Computed values

r2SCAN+rVV10 with HSE06 band edges predicts that Mo(110) on Si-ended La2SiO5(010) (X1 oxyorthosilicate structure) has a φ_Bn of 1.87 eV.
r2SCAN+rVV10 with HSE06 band edges predicts that B2 PrMg(110) on 4H SiC(11-20) (remark: this method failed a lab check: a barrier's change between two metals on one substrate; 4f levels left out) has a φ_Bn of 1.80 eV and a φ_Bp of 1.34 eV.